At the PBEsol level, monoclinic (P21/c) ZrO2 with Ga on 12.5% of the cation sites and compensating vacancies on 3.12% of the O sites (clamped to the polar phase's (111) plane at +2% biaxial strain, in its own lowest orientation, one quasi-random Zr28Ga4O62 cell) (remark: not checked against measurements; the polar phase is strongly distorted) shows an energy relative to the polar Pca21 film of 3.6 meV per formula unit.
At the HSE06 on r2SCAN+rVV10 geometries level, antipolar Pbca-HfO2 with 6.25% of the host cations replaced by lanthanum and 1.56% of the oxygen sites left vacant to compensate (clamped to the polar phase's (001) plane at +1% biaxial strain, in its own lowest orientation, one quasi-random Hf30La2O63 cell) (remark: not checked against measurements) shows an energy relative to the polar Pca21 film of -4.4 meV per formula unit.
According to r2SCAN, tetragonal (P42/nmc) HfO2 co-doped with 6.25 at.% Al and 6.25 at.% Nb (cation basis) (clamped to the polar phase's (001) plane at 0% biaxial strain, in its own lowest orientation, one quasi-random Hf28Al2Nb2O64 cell) (remark: the same calculation in r2SCAN+rVV10 missed its lab check; the tetragonal cell is distorted, and is tetragonal only on average) has an energy relative to the polar Pca21 film of 24.9 meV per formula unit.
According to r2SCAN, antipolar orthorhombic (Pbca) HfO2 doped with 12.5 cat.% Ti (clamped to the polar phase's (001) plane at 0% biaxial strain, in its own lowest orientation, one quasi-random Hf28Ti4O64 cell) (remark: not checked against measurements) has an energy relative to the polar Pca21 film of -4.9 meV per formula unit.
At the r2SCAN level, antipolar Pbca-Hf0.5Zr0.5O2 with 3.12% of the host cations replaced by strontium and 1.56% of the oxygen sites left vacant to compensate (clamped to the polar phase's (001) plane at 0% biaxial strain, in its own lowest orientation, one quasi-random Zr16Hf15SrO63 cell) (remark: not checked against measurements) shows an energy relative to the polar Pca21 film of -12.4 meV per formula unit.
According to LDA, monoclinic (P21/c) HfO2 with In on 6.25% of the cation sites and compensating vacancies on 1.56% of the O sites (clamped to the polar phase's (001) plane at +2% biaxial strain, in its own lowest orientation, one quasi-random Hf30In2O63 cell) (remark: not checked against measurements) has an energy relative to the polar Pca21 film of -79.5 meV per formula unit.
At the HSE06 on r2SCAN+rVV10 geometries level, antipolar orthorhombic (Pbca) HfO2 doped with 12.5 cat.% Ce (clamped to the polar phase's (111) plane at 0% biaxial strain, in its own lowest orientation, one quasi-random Hf28Ce4O64 cell) (remark: not checked against measurements) shows an energy relative to the polar Pca21 film of -3.3 meV per formula unit.
At the r2SCAN+rVV10 level, vacancy-compensated N-doped tetragonal ZrO2 (P42/nmc), with N on 3.12% of anion sites and vacancies on 1.56% of O sites (clamped to the polar phase's (001) plane at 0% biaxial strain, in its own lowest orientation, Zr32O61N2 cell) (remark: this method missed its lab check) shows an energy relative to the polar Pca21 film of 18.7 meV per formula unit.